We ran RPBE//rev-vdW-DF2 on the reaction Rh(CH2CHCHCH2)(Cp)* + O* → Rh(Cp)* + CH2CHCHCH2O* on Rh(211) (remark: the path may rise further; a much lower path may exist; only an estimate, as no saddle converged) and found that its transition-state energy relative to the separately adsorbed reactants is 1.46 eV. When the reaction Ru(cymene)* + O* → Ru* + cyclo[C(CH(CH3)2)CHCHC(CH3)(O)CHCH]* on Ru(10-15) (cymene: p-cymene) is calculated with optB88-vdW//rev-vdW-DF2 (remark: the same calculation in rev-vdW-DF2 missed its lab check; only an estimate, as no saddle converged), the transition-state energy relative to the separately adsorbed reactants is 2.92 eV. When the reaction H2* + Cl* → HCl* + H* on Al-terminated Al3Ta(110) is calculated with RPBE//rev-vdW-DF2, the transition-state energy relative to the separately adsorbed reactants is 1.46 eV. When MoCl4(a) + AlH2(a) → AlH2Cl(a) + MoCl3(a) on a Mo(110) surface is calculated with rev-vdW-DF2 (remark: this method missed its lab check; only an estimate, as no saddle converged), the transition-state energy relative to the separately adsorbed reactants is 0.68 eV. We ran optB88-vdW//rev-vdW-DF2 on the reaction Ni(dmap)* + H* → Ni* + Hdmap* on Al/Ni-terminated NiAl(110) (Hdmap: 1-dimethylamino-2-propanol, dmap: 1-dimethylamino-2-propoxide) (remark: the same calculation in rev-vdW-DF2 missed its lab check) and found that its transition-state energy relative to the separately adsorbed reactants is 1.68 eV. When the surface step Pt(CH3)* + O* → Pt(CH2)* + OH* on the (111) face of platinum is calculated with optB88-vdW//rev-vdW-DF2 (remark: the same calculation in rev-vdW-DF2 missed its lab check), the transition-state energy relative to the separately adsorbed reactants is 1.55 eV. We ran rev-vdW-DF2 on the reaction CCHCHCHC* + O* → CCHCHCC* + OH* on Ir(211) (remark: this method missed its lab check) and found that its transition-state energy relative to the separately adsorbed reactants is 1.89 eV. We ran r²SCAN+rVV10//rev-vdW-DF2 on the reaction MoI* + H* → Mo* + HI* on Mo/N-terminated β-Mo2N(001) (remark: the same calculation in rev-vdW-DF2 missed its lab check; only an estimate, as no saddle converged; the top lies below the separated reactants or products) and found that its transition-state energy relative to the separately adsorbed reactants is 2.34 eV. We ran r²SCAN+rVV10//rev-vdW-DF2 on Ti(NH)I3* + H* → Ti(NH)I2* + HI* on TiN(100) (N/Ti termination) (remark: the same calculation in rev-vdW-DF2 missed its lab check; only an estimate, as no saddle converged; the top lies below the separated reactants or products) and found that its transition-state energy relative to the separately adsorbed reactants is 1.87 eV. We ran rev-vdW-DF2 on the surface reaction Al(CH3CH(CH2)CH3)(ads) + H(ads) → Al(ads) + CH3CH(CH3)CH3(ads) on Al3Sc(111) with Al/Sc termination (remark: this method missed its lab check) and found that its transition-state energy relative to the separately adsorbed reactants is 1.96 eV. We ran RPBE//rev-vdW-DF2 on Ti(CH3)2* + H* → Ti(CH3)* + CH4* on the Si-terminated C49-TiSi2(021) surface (lattice parameters a < c < b) (remark: a bond is so stretched that an adsorbate may be little more than its pieces; the barrier may be far too high, as the path may not begin at the reactant's lowest pose; the path may not begin at the reactant's pose) and found that its transition-state energy relative to the separately adsorbed reactants is 1.09 eV. When the surface step CH2CH* + O* → CH2C* + OH* on the (111) face of copper is calculated with RPBE//rev-vdW-DF2, the transition-state energy relative to the separately adsorbed reactants is 0.92 eV.